- low-density a-InGaZnO4 model with ρ = 5.53 g·cm⁻³, In atom (with a share of the trapped electrons; neighbours O at 2.18, 2.28 and 2.42 Å; nearest metal Ga at 3.05 Å; 3.42 Å from the defect) at interstitial H (charge -1; as a hydroxyl; nearest metals Zn at 2.4 Å, Zn at 2.5 Å, Zn at 2.6 Å, In at 3.3 Å and Ga at 3.4 Å): r2SCAN meta-GGA (remark: a learned potential made the glass; it may ionize in a larger cell; metals trap two of the electrons, and in HSE06 such forms are almost never as stable as charge +1; includes a lasting rearrangement of the glass) change in s-orbital occupation in the atomic sphere relative to the same atom in the defect-free structure 0.34
- amorphous SiO2 with a surface OH density of 4.1 nm⁻², band of the rock of CH3 bonded to O (4 modes per cell) at the reacting site after the step O-H* + SiPh(OMe)3 → O-SiPh(OMe)2* + MeOH, 1.5 nm² cell: DFT (PBEsol) (remark: such values missed their lab check in r2SCAN+rVV10; one small patch, and a learned potential made the glass; the product may have lower forms) intensity-weighted band center in the harmonic approximation 1157 cm^-1
- Ru(0001) (clean surface), reaction Hf(OtBu)4 → C16H35HfO4* + H* (by C-H scission; Hf(OtBu)4 = tetrakis(tert-butoxo)hafnium) at a full inhibitor layer of aniline (bound by aniline → C6H6N* + ½ H2; 1.9 per nm²), 1.57 nm² cell, gas at 10 Pa: transition-state theory on optB88-vdW//r²SCAN+rVV10 (remark: not checked against measurements; with estimated vibrations) log10(k/s⁻¹) from the adsorbed state at 250 °C 1.2
- bare RuAl(110), O atom (in C5MoO5; bonded to C, and to Ru of the surface; one of 2 alike) of reacted Mo(CO)6 (split into C5MoO5 (on Al and Ru) and CO (on Al and Ru)), coverage 1.00 per nm²: RPBE ΔSCF on r²SCAN+rVV10 geometries (remark: its lab check passed, but had no case like this; other products may be lower) O 1s BE (vs. EF, one-point calibration to experiment) 530.81 eV